rigid-ion Morse (force field) run on ZnSiO3 in R32, -3% uniaxial strain along [0001] finished: strain energy = 10.91 meV per atom, axial stress under uniaxial loading (tensile positive) = -12.97 GPa